Simulation summary

Calculations on ordered Hf₀.₅Zr₀.₅O₂ (space group R-3m, rhombohedral) with GW (G0W0 from PBE) yield a computed lowest direct band-gap energy E_dir of 5.028 eV.
Calculations on wurtzite Si₀.₅Ge₀.₅ (space group P6₃mc, hexagonal) with GW (G0W0 from PBE) yield a computed lowest direct band-gap energy E_dir of 1.056 eV.
Calculations on K2Zn3N2Te (space group P6/mmm) (at 1.5 GPa) with DFT (PBE) yield a computed lowest direct band-gap energy E_dir of 1.046 eV.
Calculations on ordered W₀.₅Mo₀.₅O₃ (space group Amm2, orthorhombic) with HSE06 hybrid DFT yield a computed lowest direct band-gap energy E_dir of 1.940 eV.